DFT results

Compound & Symmetry & Case & Functional & Remark & Result \\
\hline
CmAs & - & (001) surface slab, t ≈ 12 Å, Y replacing the outermost Cm atoms & GGA-PBEsol & doubtful & spin polarisation near the Fermi level 33.84 % \\
Mg$_2$O$_4$SnZn & No. 25 & Al incorporated on the Zn sublattice, 1 of 4 replaced & rVV10 & doubtful & net spin moment of the cell 0.259 μB; largest spin moment on one atom 0.017 μB \\
S$_2$Sc$_4$Ta & No. 63 & - & r2SCAN meta-GGA & - & bulk modulus 89 GPa \\
O$_2$Pb & No. 62 & Al incorporated on the Pb sublattice, 1 of 8 replaced & r2SCAN meta-GGA & - & density of states within about 0.4 eV of the Fermi level 0.598 states/eV per atom \\
La2SbTe3 & P4/nmm & (100) surface, 4.4 Å film & r2SCAN meta-GGA & - & surface energy 0.50 J/m² \\
HfSnPtS2Se4 & Cm & - & HSE06+D3(BJ) & doubtful: it includes the strain energy of another functional's geometry & energy of mixing from Sn2PtS2Se4 and Hf2PtS2Se4 in the Cm structure 7.904 meV/atom \\
delafossite CoO$_2$Pt & - & Be incorporated on the Pt sublattice, 1 of 7 replaced & GGA-PBEsol & - & substitution energy -0.91 eV \\
BaCoGa$_6$ & No. 123 & Ru incorporated on the Co sublattice, 1 of 4 replaced & r2SCAN meta-GGA & - & density of states within about 0.4 eV of the Fermi level 0.479 states/eV per atom \\
Fr2PdH6 & Fm-3m & (110) surface, 12.8 Å film & r2SCAN meta-GGA & - & computed band gap 3.69 eV \\
CrO$_8$RbS$_2$ & No. 147 & Te incorporated on the S sublattice, 1 of 6 replaced & PBEsol+DMFT & - & largest lasting moment of a d shell in the paramagnet 2.933 μB; largest instantaneous moment of a d shell 3.067 μB \\
α-Ti & P63/mmc & - & GGA-PBEsol & doubtful: the average over energy may be far from the value at the Fermi level itself, and can even change the other way & density of states within about 0.4 eV of the Fermi level 1.294 states/eV per atom \\
NbNi$_2$Sn & - & (110) surface slab, roughly 11 Å in thickness, outermost Sn sites occupied by Pb & BEEF-vdW & - & work function 4.50 eV \\
Nb$_2$PdSeTe$_5$ & No. 8 & - & r2SCAN+rVV10 & - & formation energy -0.52 eV per atom \\
Se$_2$Sr & No. 15 & P incorporated on the Se sublattice, 1 of 16 replaced & DD-RSH-CAM & - & computed widest gap near the Fermi level 1.311 eV; computed gap between filled and empty levels 1.311 eV; net spin moment of the cell 1 μB; largest spin moment on one atom 0.317 μB \\
ordered Sc$_{0.5}$Al$_{0.5}$N & No. 115 & - & GGA-PBEsol & - & shear modulus (Hill average) 58.24 GPa; Young's modulus (Hill average) 156.7 GPa; energy of mixing from AlN and ScN in the F-43m structure 101.2 meV/atom; Poisson's ratio (Hill average) 0.345; longitudinal speed of sound in a polycrystal 8.544 km/s; transverse speed of sound in a polycrystal 4.152 km/s \\
HfS2 & Fd-3m & (001) surface, 7.7 Å film & DFT-LDA & - & electron affinity 5.30 eV \\
Al$_5$As$_5$GaP & No. 25 & Ge incorporated on the P sublattice, 1 of 4 replaced & r2SCAN+rVV10 & - & substitution energy 2.11 eV \\
Ag7Cu2 & R-3 & (0001) surface, 13.6 Å film & HISS & - & computed band gap 0.00 eV \\
RuV$_{15}$ & No. 221 & neutral vanadium vacancy (site 4 of 4), Ru-rich case, periodic cell with 32 atoms & r2SCAN meta-GGA & - & formation energy 2.73 eV \\
HfS$_6$SnZr & No. 146 & 2D sheet, 1 monolayer & optB88-vdW & - & electron affinity 6.12 eV \\
O$_3$VZn & No. 2 & (001) face, film 5.0 angstroms in thickness & HSE06 hybrid DFT & - & ionization energy 6.79 eV \\
ZrPtSe2Te2 & P3m1 & P substituting for Se (next to 3 Zr), 1 in 8 & PET-OMat-S (machine-learned potential) & doubtful: it includes the strain energy of another functional's geometry & substitution energy 1.24 eV \\
ordered YSc$_{1.5}$Al$_{0.5}$N$_3$ & No. 5 & neutral N vacancy (site 1 of 3), supercell size: 48 atoms & HSE06 hybrid DFT & - & computed widest gap near the Fermi level 0.955 eV; computed gap between filled and empty levels 0.000 eV \\
NbPd$_8$ & No. 139 & (100) face, film 4.1 angstroms in thickness & r2SCAN+D3(BJ)-ATM & - & density of states within about 0.2 eV of the Fermi level 1.208 states/eV per atom \\
MgZr6Bi2 & P-62m & (10-10) surface, 6.7 Å film & HSE06 hybrid DFT & doubtful: it includes the strain energy of another functional's geometry & surface energy 1.50 J/m² \\
Bi$_2$ClO$_4$Yb & No. 123 & neutral Yb vacancy, supercell size: 32 atoms & GGA-PBEsol & - & density of states within about 0.4 eV of the Fermi level 0.657 states/eV per atom \\
MoO$_8$TiV$_2$ & No. 71 & (001) face, film 9.8 angstroms in thickness & GGA-PBEsol & - & magnetic moment 0.25 μB per atom \\
Co$_3$Ni$_3$Pt & No. 176 & (0001) face, film 8.2 angstroms in thickness & r2SCAN+rVV10 & - & density of states within about 0.2 eV of the Fermi level 0.973 states/eV per atom; spin polarisation near the Fermi level -69.87 %; largest spin moment on one atom 2.105 μB \\
K$_2$N$_4$TiW & No. 82 & neutral N vacancy, supercell size: 40 atoms & GGA-PBEsol & - & net spin moment of the cell 0.979 μB; largest spin moment on one atom 0.127 μB \\
Heusler HfPd$_2$Sn & No. 225 & (110) face, film 11.5 angstroms in thickness & OFR2 & - & work function 4.28 eV \\
Ba$_2$PPd$_6$Si & No. 166 & - & HSE06 hybrid DFT & - & density of states within about 0.4 eV of the Fermi level 0.308 states/eV per atom \\
AsClSr$_2$ & No. 166 & (11$\bar{2}$0) face, film 6.7 angstroms in thickness & r2SCAN+SOC & - & ionization energy 3.38 eV \\